Simulation summary

Task: estimate the rev-vdW-DF2 result for the band of the Si-O stretch of OH bonded to Si (mixed with the bend of OH bonded to Si; the highest in wavenumber of 3 such; one mode per cell) at the reacting site after the step O-SiHCl2* + H2O → O-SiHCl(OH)* + HCl (earlier: SiHCl3 binds at O-H and loses Cl as HCl) on a-SiO2 with 4.1 surface OH sites per nm² (1.5 nm² cell) (remark: one small patch, and a learned potential made the glass; the product may have lower forms).
Answer: mean bond length ⟨r⟩ of the stretching bonds 1.623 Å

Q: What does PBEsol give for the band of the N-H stretch of hydrogen-bonded NH bonded to two B and Si (one mode per cell) at the reacting site after the step N-H* + B2H6 → N-B2H5* + H2 on (0001) face of beta-Si3N4 carrying 6.0 NH2 sites and 6.0 NH sites per nm² (1.5 nm² cell) (remark: the product may have lower forms)?
A: The mean bond length ⟨r⟩ of the stretching bonds is 1.053 Å.